Computed values

| crystal | space group | system | theory | remark | result |
|---|---|---|---|---|---|
| BaNa2SiS4 | I-42m, tetragonal | - | DFT-r2SCAN | - | high-frequency dielectric constant ε_∞ (r2SCAN) 3.95 |
| Bi4La5Se | Immm, orthorhombic | (011) facet | DFT-PBEsol | - | surface formation energy 0.71 J/m2 |
| Cs2ZrO3 | Cmcm | - | DFT-HSE06 | - | computed minimum vertical gap between the valence and conduction bands 5.40 eV |
| W2Sr3O9 | C2/c, monoclinic | - | r2SCANh | without LO-TO splitting | highest Γ-point phonon frequency 914 cm⁻¹ |